Compound	Symmetry	Case	Method	Result
ordered Cd0.5Zn0.5SnO3	R3, #146	+0.75% equibiaxial strain in (10-10)	SevenNet-l3i5 (machine-learned potential)	energy relative to the unstrained cell 0.769 meV/atom; mean in-plane stress, positive in tension 1.270 GPa
molybdenum(IV) telluride	-	nanosheet, under an in-plane biaxial strain of +2%	Stillinger-Weber (force field)	energy relative to the unstrained cell 9.408 meV/atom; mean in-plane stress, positive in tension 1.956 N/m
GaAlO3	R-3	+1.2% biaxial strain in the (10-10) plane	PBE	energy relative to the unstrained cell 3.298 meV/atom; mean in-plane stress, positive in tension 4.764 GPa
ordered CdS0.5Se0.5	P3m1, #156	-1.2% equibiaxial strain in (0001)	Stillinger-Weber (force field)	energy relative to the unstrained cell 2.996 meV/atom; mean in-plane stress, positive in tension -1.554 GPa
Cd2HgF6	P-3m1, #164	+1.5% equibiaxial strain in (0001)	MACE-MPA-0 (machine-learned potential)	energy relative to the unstrained cell 1.249 meV/atom; mean in-plane stress, positive in tension 0.906 GPa
ZrPtS2Se2	C2/m, #12	+0.5% equibiaxial strain in (100)	PBE+D3(BJ)	energy relative to the unstrained cell 0.324 meV/atom; mean in-plane stress, positive in tension 0.568 GPa
2H-copper(I) gallium oxide	P63/mmc, #194	-1% equibiaxial strain in (0001)	PET-MAD-S 1.6 (machine-learned potential)	energy relative to the unstrained cell 2.109 meV/atom; mean in-plane stress, positive in tension -3.160 GPa
GST225	Cm, #8	uniaxial strain ∥ [001]: +3%	PBE	energy relative to the unstrained cell 3.995 meV/atom; uniaxial stress, positive in tension 1.224 GPa
C2Si	P3m1, #156	-2.4% equibiaxial strain in (0001)	PBE	energy relative to the unstrained cell 20.64 meV/atom; mean in-plane stress, positive in tension -15.90 GPa
Si3C5	-	nanosheet, under an in-plane biaxial strain of -1.6%	LDA	energy relative to the unstrained cell 9.746 meV/atom; mean in-plane stress, positive in tension -5.284 N/m
HfV2MoN4	P2/m	-0.8% biaxial strain in the (001) plane	SevenNet-l3i5 (machine-learned potential)	energy relative to the unstrained cell 1.771 meV/atom; mean in-plane stress, positive in tension -3.721 GPa
Ni2Cu3	C2/m, #12	uniaxial strain ∥ [100]: -2%	EAM (force field)	energy relative to the unstrained cell 3.505 meV/atom; uniaxial stress, positive in tension -4.936 GPa